Simulation summary

With r²SCAN+rVV10, we obtain for Cu3Au(111) deposited on Hf-ended orthorhombic perovskite-structured SrHfO3(010) (remark: this method failed a lab check: a work of adhesion's change between two substrates) a work of separation of 1.14 J/m², a work of adhesion (at most twice the metal's surface energy) of 1.14 J/m² and a contact angle of 108 degrees. With r²SCAN+rVV10, we obtain for F-43m BeTe(110) on P-4m2 AlInP2(112) [zincblende (110)], fit 4 a work of separation of 0.59 J/m², a shortest distance across of 2.15 Å and an interface dipole of -0.13 eV. Calculations on P4/nmm NdSF(001) on R-3m RbNdSe2(10-11) with r²SCAN+rVV10 yield a work of separation of 0.26 J/m², a shortest distance across of 3.13 Å and an interface dipole of 1.63 eV. Calculations on AgAlS2(110) [I-42d]/Si(110) [Fd-3m], coincidence cell 2 with r²SCAN+rVV10 yield a work of separation of 1.57 J/m², a shortest distance across of 2.18 Å and an interface dipole of -0.26 eV. With r²SCAN+rVV10, we obtain for Ta2B(001) [I4/mcm]/CrB(010) [Cmcm] a work of separation of 6.40 J/m², a shortest distance across of 2.49 Å and a contact potential of 0.74 eV. With r²SCAN+rVV10, we obtain for I-4 Ni3P(110) on Pm-3m ScAl3(100) a work of separation of 2.99 J/m², a shortest distance across of 2.28 Å and a contact potential of 0.45 eV. With r²SCAN+rVV10, we obtain for CaTiO3(010) [Pnma]/Na2S(111) [Fm-3m] a work of separation of 0.94 J/m², a shortest distance across of 2.26 Å and an interface dipole of 1.17 eV. With r²SCAN+rVV10, we obtain for Au(111) deposited on rutile-structured OsO2(110) a work of separation of 1.33 J/m², a work of adhesion (at most twice the metal's surface energy) of 1.33 J/m², a contact angle of 85 degrees and a spacing of 1.84 Å. With r²SCAN+rVV10, we obtain for Li(111) [Im-3m]/Pb2ZrTiO6(110) [I4mm] [perovskite (100)] (remark: this method failed a lab check: work of separation) a work of separation of 2.36 J/m². Calculations on BaHI(001) [P4/nmm]/ZnAs(100) [Pbca] with r²SCAN+rVV10 yield a work of separation of 0.18 J/m², a shortest distance across of 3.32 Å and an interface dipole of -0.06 eV. With r²SCAN+rVV10, we obtain for Fd-3m LaNi2(111) on P4/mmm CoPt(101) a work of separation of 3.23 J/m², a shortest distance across of 2.52 Å and a contact potential of -1.83 eV. Calculations on bilayer CoCl2 with r²SCAN+rVV10 yield a work of separation of 0.209 J/m², a shear stiffness of 10.8 GPa/nm and a gap between the layers' outermost nuclei of 3.093 Å. Calculations on ZnS(10-10) [P6_3mc] [4H polytype]/BaSe3(100) [P-42_1m] with r²SCAN+rVV10 yield a work of separation of 0.45 J/m², a shortest distance across of 2.48 Å and an interface dipole of 0.17 eV. Calculations on KMgF3(110) [Pm-3m]/Li3N(10-10) [P6/mmm] with r²SCAN+rVV10 yield a work of separation of 0.41 J/m², a shortest distance across of 1.89 Å and an interface dipole of -0.07 eV. Calculations on AuZn(111) [Pm-3m]/DyCl3(010) [Cmcm] with r²SCAN+rVV10 (remark: this method failed a lab check: work of separation) yield a work of separation of 0.34 J/m². Calculations on Fm-3m Rh(100) on I23 Bi12GeO20(100) with r²SCAN+rVV10 (remark: this method failed a lab check: work of separation) yield a work of separation of 1.69 J/m².